Q: What does HSE06 on r2SCAN geometries give for an In atom (bonded to 5 O; 3.07 Å from the defect) at interstitial H (charge -1; as a hydroxyl; nearest metals Ga at 2.4 Å, Zn at 2.5 Å, Ga at 2.6 Å, Zn at 2.6 Å and Zn at 3.0 Å) in low-density amorphous InGaZnO₄ (5.24 g/cm³) (remark: such values missed their lab check, which had only other elements; a learned potential made the glass; metals trap two of the electrons, and in HSE06 such forms are almost never as stable as charge +1; includes a lasting rearrangement of the glass)?
A: The ¹¹⁵In quadrupolar coupling constant C_Q is -231 MHz.